Simulation summary

## Ge6O [P-31m]
r2SCAN results
formation energy: 0.39 eV/atom

## Ba₃Al₂GeSi [C2/c, #15]
AM05 results
remark: doubtful: it includes the strain energy of another functional's geometry
formation energy: -0.40 eV/atom

## ReNi₄ intermetallic [I4/m, #87]
PBEsol results
formation energy: -0.08 eV/atom

## Sb₂GaP₃ [Immm, #71]
PET-OMat-S (machine-learned potential) results
formation energy: 0.09 eV/atom